First-principles data

- triclinic KAg2SbS3 [P-1, #2]: r2SCAN shifted to the HSE06 gap refractive index n for 589 nm light polarised nearly perpendicular to (010) 2.55, refractive index at 589 nm nearly normal to the bc plane 2.73, refractive index (589 nm, 3° from c) 2.79
- monoclinic Ag2Rh2TiS6 [C2/m, #12]: r2SCAN shifted to the HSE06 gap refractive index (589 nm, 40° from c) 3.78, refractive index along the b axis at 589 nm 4.51, index of refraction at 13° to the a-axis for a wavelength of 589 nm 4.88
- monoclinic Li2V2(PO4)3: r2SCAN+U shifted to the HSE06 gap refractive index along the b axis at 589 nm 0.96, refractive index (589 nm, 12° from c) 1.44, index of refraction at 23° to the a-axis for a wavelength of 589 nm 1.54
- triclinic CeCoCl6 [P-1, #2]: r2SCAN+U+rVV10 shifted to the HSE06 gap n (λ = 589 nm, E at 30° to b) 2.00, refractive index (589 nm, 44° from c) 2.19, refractive index (589 nm, 46° from c) 2.21